Formula, Symmetry, Case, Theory, Remark, Result
NaRhSe₂, No. 166, same cell size and shape as NaRhS₂, hybrid DFT (HSE06), -, computed band gap 1.64 eV
Mg₃Cd₃Se₂Te₄, No. 156, -0.5% isotropic strain within the (0001) plane, DFT-LDA, doubtful: the cell may not be fully relaxed, computed band gap 0.78 eV
Ti₂AlSiGe, No. 44, -, hybrid DFT (HSE06), -, elastic Debye temperature 553.1 K
CdHg₅S₂Se₄, No. 1, -, optPBE-vdW, -, lowest optical phonon at the zone centre (negative if imaginary) 16.23 cm⁻¹